Calculated properties

ZrSe2/PtSeTe heterobilayer / HSE06 with r²SCAN's spin-orbit shift (remark: unreliable, as it has next to no gap) / calculated energy gap of the bottom layer 1.131 eV / calculated energy gap of the top layer 1.075 eV